First-principles data

Formula & Functional & Remark & Penetration barrier through the sheet from the most stable site [eV] \\
\hline
Mn/GaS monolayer with one upper-face S monovacancy (one Mn atom, no substrate) & r2SCAN+rVV10 & not checked against measurements; leaving the opening costs more & 2.54 \\
single Li atom on freestanding monolayer 1H-TaS2 with a V_Ta defect & RPBE on rev-vdW-DF2 geometries & not checked against measurements & 0.70 \\
one Mn atom on a free-standing 1H-MoSe2 sheet missing one complete MoSe_6 trigonal prism & rev-vdW-DF2 on r2SCAN+rVV10 geometries & not checked against measurements; the empty opening is metastable; leaving the opening costs more; a lower state that displaces an atom of the sheet isn't counted & 0.44 \\
single Y atom on freestanding monolayer 1H-TaS2 with a V_Ta defect & rev-vdW-DF2 & not checked against measurements; leaving the opening costs more & 1.84 \\
Nb/GaS monolayer with one upper-face S monovacancy (one Nb atom, no substrate) & HSE06+rVV10 on r2SCAN+rVV10 geometries & not checked against measurements; the atom pulls one of the sheet's from its place; leaving the opening costs more & 3.15 \\
single In atom on freestanding monolayer 1H-MoS2 with a V_Mo defect & RPBE on r2SCAN+rVV10 geometries & not checked against measurements; leaving the opening costs more & 1.05 \\
single Cd atom on freestanding graphene with a V3 defect & r2SCAN+rVV10 & not checked against measurements; leaving the opening costs more & 0.42 \\
isolated Nb atom on substrate-free 1H-MoS2 single layer with two side-by-side through-thickness S divacancies & RPBE on r2SCAN+rVV10 geometries & not checked against measurements; leaving the opening costs more; a lower state that displaces an atom of the sheet isn't counted & 2.36 \\
one Cr atom on free-standing pristine monolayer 1T-PtS2 & r2SCAN+rVV10 & not checked against measurements; assumes that the spin changes freely & 2.41 \\
Rh/InSe monolayer with one upper-face Se monovacancy (one Rh atom, no substrate) & r2SCAN+rVV10 & not checked against measurements & 3.26 \\
single Ca adatom on a free-standing pristine InSe monolayer & rev-vdW-DF2 on r2SCAN+rVV10 geometries & not checked against measurements; may not be converged & 2.05 \\
single Ru atom on free-standing graphene with a divacancy whose rim is decorated with one H on each of its 4 atoms & HSE06+rVV10 on r2SCAN+rVV10 geometries & not checked against measurements; leaving the opening costs more; a lower state that displaces an atom of the sheet isn't counted & 1.20 \\
one Ti atom on a free-standing pristine PtSe2 monolayer with the octahedral 1T structure & r2SCAN+rVV10 & not checked against measurements; may not be converged & 1.66 \\
single Ta atom on S-deficient freestanding monolayer 1T-PtS2, with a closest pair of S atoms removed from the top and bottom surfaces & r2SCAN+rVV10 & not checked against measurements; may not be converged; the empty opening is metastable; a lower state that displaces an atom of the sheet isn't counted & 1.71 \\
one Ru atom on a substrate-free 1T-TiS2 single layer with an isolated S vacancy in the upper atomic plane of S & rev-vdW-DF2 on r2SCAN+rVV10 geometries & not checked against measurements; a lower state that displaces an atom of the sheet isn't counted & 1.44 \\
single Re adatom on a free-standing pristine 1H-MoS2 monolayer & rev-vdW-DF2 on r2SCAN+rVV10 geometries & not checked against measurements; the top is a crossing of two electronic states; assumes that the spin changes freely; a lower state that displaces an atom of the sheet isn't counted & 2.50 \\
W single atom on pristine 2D hexagonal bilayer SiO2, free-standing & r2SCAN+rVV10 & not checked against measurements; the top is a crossing of two electronic states; a lower site may be missing; assumes that the spin changes freely & 1.94 \\
single Sc adatom on a free-standing pristine GaS monolayer & rev-vdW-DF2 on r2SCAN+rVV10 geometries & not checked against measurements; the highest hop lies on one face, not in the crossing; a lower state that displaces an atom of the sheet isn't counted & 1.64 \\
single Ru adatom on a free-standing pristine GaSe monolayer & r2SCAN+rVV10 & not checked against measurements & 3.75 \\
one Sr atom on a substrate-free 1T-SnS2 single layer with an isolated S vacancy in the upper atomic plane of S & HSE06+rVV10 on r2SCAN+rVV10 geometries & not checked against measurements; the highest hop lies on one face, not in the crossing & 2.03 \\
one Ga atom on a substrate-free 1T-PtS2 single layer with an isolated S vacancy in the upper atomic plane of S & RPBE on r2SCAN+rVV10 geometries & not checked against measurements; a lower state that displaces an atom of the sheet isn't counted & 1.62 \\
W single atom on a free-standing 1H-MoS2 monolayer with a single O-for-S substitution in the top S layer & r2SCAN+rVV10 & not checked against measurements; the atom pulls one of the sheet's from its place; assumes that the spin changes freely; a lower state that displaces an atom of the sheet isn't counted & 3.72 \\
single Mn atom on freestanding monolayer 1H-MoTe2 with a V_Mo defect & HSE06+rVV10 on r2SCAN+rVV10 geometries & not checked against measurements; leaving the opening costs more & 4.31 \\
Y single atom + V_Te(top) + V_Te(bottom), same column, in free-standing 1H-MoTe2 monolayer & r2SCAN+rVV10 & not checked against measurements; leaving the opening costs more & 1.06 \\
Ga adatom on free-standing graphene with a divacancy & rev-vdW-DF2 on r2SCAN+rVV10 geometries & not checked against measurements; leaving the opening costs more & 2.27 \\
one Sn atom on free-standing pristine monolayer 1T-PtSe2 & r2SCAN+rVV10 & not checked against measurements & 2.25 \\